compound	symmetry	system	experiment	functional	remark	conduction-band effective mass [m₀]
Al3 Ga2 N6 Sc1	P3m1	-	-	RPBE	-	1.02
HfTiZr2S8	C222	-1.5% biaxial strain in the (100) plane	-	GFN1-xTB (tight binding)	doubtful	5.10
hafnon (hafnium silicate)	-	+2.4% uniaxial deformation along [100]	-	DFT (PBEsol)	doubtful	3.09
Sc2AsN	Cm	-	-	revTPSS	-	1.35
ordered In$_{0.2}$Ga$_{0.4}$Al$_{0.4}$As	R3m	-	-	DFT (PBEsol)	-	0.04
La1 Na1 O6 Zr2	P4/mmm	-	-	DFT (r2SCAN)	doubtful	0.62
Ga1 In2 O6 Y1	R3	+2% uniaxial deformation along [1$\bar{1}$00]	-	DFT (PBE)	-	0.25
ordered Cd$_{0.6}$Zn$_{0.2}$Hg$_{0.2}$Se$_{0.2}$Te$_{0.8}$	C222	-	-	rSCAN	-	0.06
24R-SiC	R3m	+3% biaxial strain in the (0001) plane, other dimensions held	unstrained SiC (alpha, wurtzite, P63mc): electron mass = 0.6 m_e (300 K)	GFN1-xTB (tight binding)	-	0.60
O6 Sn1 Sr2 Ti1	P4mm	(001)-plane biaxial strain: +1.5%	-	RPBE	-	2.98
Ca1 Mg1 O2	R$\bar{3}$m	-	-	PBE+D3	doubtful	0.72
ordered Ge$_{0.4}$Sn$_{0.6}$O$_{2}$	Cmmm	-	-	AM05	-	0.17
ordered Ge$_{1.5}$Si$_{1.5}$N$_{4}$	R$\bar{3}$m	-	-	DFT (PBE)	-	0.33
La1 O1 S1	Cmce	-1.5% uniaxial deformation along [100]	-	DFT (PBEsol)	-	0.63
ordered Sc$_{0.25}$In$_{0.25}$Al$_{0.5}$N	P3m1	(11$\bar{2}$0)-plane biaxial strain: -0.75%	-	DFT (PBE)	-	0.28
rhombohedral KNbO3	R3m	-	-	DFT (r2SCAN)	-	0.78
ordered Sb$_{2}$Se$_{1.5}$Te$_{1.5}$	-	freestanding sheet, isotropic in-plane strain of +1.5%	-	DFT (r2SCAN)	-	0.13
ordered CsCl$_{0.25}$Br$_{0.75}$	Cmmm	-1.5% (001) biaxial strain, out-of-plane dimension fixed	-	DFT (PBE)	-	0.33
ordered Hf$_{0.2}$Zr$_{0.8}$O$_{2}$	I4/m	(001)-plane biaxial strain: -1.5%	-	DFT (PBEsol)	-	0.71
rutile titanium dioxide	-	[100], [001] shear strain component = +1.5%	unstrained TiO2 (anatase, I41/amd): electron mass = 1 m_e (approximate)	DFT (PBEsol)	doubtful	0.82
GaAlPAs	Pmm2	-2.4% uniaxial strain along [010]	-	rSCAN	-	0.35
double perovskite Cs$_{2}$AgInF$_{6}$	Fm$\bar{3}$m	-	-	DFT (PBEsol)	-	0.42
ordered ZnS$_{0.5}$Te$_{0.5}$	P3m1	-	-	DFT (PBEsol)	doubtful: the gap is so narrow that the bands may be inverted	0.12
Bi1 I4 Li1	Imma	(001)-plane biaxial strain: +1%	-	DFT (r2SCAN)	-	0.40
PbSb2O6-type SrSb2O6	P-31m	-2% uniaxial strain along [0001]	-	DFT (PBEsol)	-	0.40
orthorhombic BTO	-	+1.5% (010) biaxial strain, out-of-plane dimension fixed	BaTiO3 (P4mm): electron mass = 6.5 m_e (n-type)	DFT (LDA)	-	0.75
ordered Mg$_{0.4}$Cd$_{0.6}$S$_{0.2}$Te$_{0.8}$	Cm	-0.8% uniaxial deformation along [010]	-	DFT (PBE)	-	0.12
ordered Hf$_{0.5}$Ti$_{0.5}$O$_{2}$	P$\bar{3}$m1	cell parameters taken from HfSiO$_{4}$	-	DFT (PBEsol)	-	1.01
ordered Sn$_{0.125}$Si$_{0.875}$C	Pm	-	-	GFN1-xTB (tight binding)	-	0.59
ordered Sn$_{0.5}$Si$_{0.5}$O$_{2}$	P2$_{1}$	under 3 GPa pressure	-	DFT (PBE)	-	0.50
ordered PbZr$_{0.5}$Ti$_{0.5}$O$_{3}$	R3m	(0001)-plane biaxial strain: -0.8%	-	DFT (PBEsol)	-	1.13
Al1 As3 Ga2	Imm2	(001)-plane biaxial strain: -2%	-	PBEsol+D3(BJ)	doubtful	0.07